crystal; case; theory; remark; shortest axis of the pseudocubic unit cell [Å]; pseudocubic lattice parameter bpc, with apc ≤ bpc ≤ cpc [Å]; pseudocubic long-axis length [Å]
monoclinic (P21/c) HfO2 with Al on 12.5% of the cation sites and compensating vacancies on 3.12% of the O sites, with the dopants clustered on neighbouring sites; unstrained Hf₂₈Al₄O₆₂ supercell; HSE06; not checked against measurements; 5.101; 5.115; 5.274